According to ωB97M-V without VV10//ωB97X-D3(BJ), gaseous HCNH (name: iminomethyl radical) has a molecular dipole moment of 0.46 D.
According to detailed balance with unit sticking on RPBE//rev-vdW-DF2, Al(CH3)3 adsorbed on Rh(211) (remark: the same calculation in rev-vdW-DF2 missed its lab check on binding energies; some starts fell apart, so it may be short-lived) has a log10 of the desorption rate constant in s⁻¹ at 200 °C of 10.9, a log10 of the desorption rate constant in s⁻¹ at 300 °C of 12.2 and a log10 of the desorption rate constant in s⁻¹ at 400 °C of 13.1.
According to LAK on r²SCAN geometries, an In atom (with a share of the trapped electrons; neighbours O at 2.10, 2.24 and 2.34 Å; nearest metal Zn at 2.96 Å; 3.68 Å from the defect) at interstitial H (charge -1; as a hydroxyl; nearest metals Zn at 2.4 Å, Zn at 2.4 Å, In at 2.6 Å, In at 2.7 Å and In at 2.9 Å) in In-Ga-Zn oxide (amorphous, 3:1:2 metal atomic ratio) (remark: such values missed their lab check, which had only other elements; a learned potential made the glass; the structure isn't a minimum in HSE06; it may ionize in a larger cell; metals trap two of the electrons, and in HSE06 such forms are almost never as stable as charge +1; includes a lasting rearrangement of the glass) has a ¹¹⁵In C_Q of 308 MHz and an EFG asymmetry parameter η of 0.63.
According to PBEsol + Landauer transport, F at the (10-11)[1-210] symmetric tilt grain boundary in hcp Ru (taking the place of ruthenium atoms, 7.6 solute atoms per square nanometre) (remark: the same calculation in r2SCAN missed its lab check on pure metals' clean boundaries; the solute changed the boundary's structure) has a ΔRA relative to the clean boundary of 0.457 fΩ m², a specific resistance (resistance × area) of 0.741 fΩ m², a 1 − T̄ (T̄ = mean electron transmission probability) of 54.5 % and a Landauer–Büttiker conductance per unit area of 0.7356 ×10¹⁵ S/m².